## ordered TiSSe0.75Te0.25 (P3m1, #156), in the unit cell of Hf4S4Se3Te
r2SCAN+D3(BJ) results
mean nearest-neighbour distance: 2.539 Å
mean distance d_avg of the 6 nearest atoms from the Ti site: 2.563 Å

## Hf2Ta5 (I4/mmm, #139), in the unit cell of Ta5Nb2
r2SCAN meta-GGA results
mean nearest-neighbour distance: 2.825 Å
mean distance d_avg of the 8 nearest atoms from the Hf site: 2.959 Å

## In2SeS (P-6m2), +2% biaxial strain in the (0001) plane, other dimensions held
r2SCAN+D3(BJ) results
mean nearest-neighbour distance: 2.604 Å
minimum first-shell distance around In: 2.562 Å
longest In–neighbour distance in the first coordination sphere: 2.805 Å

## ordered Pb2SnS1.5Se1.5 (Cm, #8), (100) biaxial strain, ε_∥ = -1.5%, ε_⊥ = 0
HSE06 hybrid DFT results
mean nearest-neighbour distance: 2.847 Å
minimum first-shell distance around Se: 2.794 Å
longest Se–neighbour distance in the first coordination sphere: 3.189 Å

## C2CsNiRb (P-6m2, #187), in the unit cell of CsRbPtC2
HSE06 hybrid DFT results
mean nearest-neighbour distance: 2.209 Å
mean distance d_avg of the 2 nearest atoms from the Ni site: 1.970 Å

## In3Al5Sb7As (R3m), on the lattice of Ga3Al5Sb7As
r2SCAN meta-GGA results
mean nearest-neighbour distance: 2.601 Å
mean distance d_avg of the 4 nearest atoms from the In site: 2.721 Å

## Co3Ni3Cu2 (Pmn21), +0.75% shear strain between [010] and [100]
DFT (PBEsol) results
mean nearest-neighbour distance: 2.433 Å
minimum first-shell distance around Ni: 2.426 Å
longest Ni–neighbour distance in the first coordination sphere: 2.502 Å

## 2H-CuO2Sc (P63/mmc, #194), shear strain of +3.6% between the [1-100] and [11-20] directions
HSE06 hybrid DFT results
mean nearest-neighbour distance: 1.903 Å
minimum first-shell distance around Cu: 1.836 Å
longest Cu–neighbour distance in the first coordination sphere: 1.836 Å

## LaNb2ScSi2 (Ima2, #46), in the unit cell of LuScNb2Si2
r2SCAN meta-GGA results
mean nearest-neighbour distance: 2.704 Å
mean distance d_avg of the 15 nearest atoms from the La site: 3.318 Å

## FePdS2 (P-6m2, #187), -3% strain along the [0001] axis, no transverse cell relaxation
DFT (PBEsol) results
mean nearest-neighbour distance: 2.203 Å
minimum first-shell distance around S: 2.200 Å
longest S–neighbour distance in the first coordination sphere: 2.211 Å

## Hg5Pb3Se8 (P3m1, #156), in the unit cell of Pb3Hg5S8
r2SCAN meta-GGA results
mean nearest-neighbour distance: 2.644 Å
average distance from the Se site to the atoms in its nearest-neighbour shell: 2.668 Å

## Na3Mn2AsO6 (C2/m), on the lattice of Na3Mn2SbO6
HSE06 hybrid DFT results
mean nearest-neighbour distance: 2.062 Å
mean distance d_avg of the 6 nearest atoms from the As site: 1.885 Å